Hf3 S4 Se2, 2D sheet by DFT (PBEsol) (remark: doubtful: the cell and its end members may not have kept one structure) -> energy of mixing from HfSe2 and HfS2 as such sheets -0.382 meV/atom
ordered HfSe1.5S0.5, 2D sheet by DFT (PBE) (remark: doubtful: it includes the strain energy of another functional's geometry) -> energy of mixing from HfSe2 and HfS2 as such sheets 1.742 meV/atom